Computed values

MgCp2 adsorbed on Ge(100)-(2×1), with one Cl on each dimer atom, intact molecule, surface coverage 0.78 nm^-2
functional: r2SCAN+rVV10
remark: at best metastable, as a reacted form is lower in r2SCAN+rVV10
shortest nonbonded distance from adsorbate Mg to surface Cl: 3.92 Å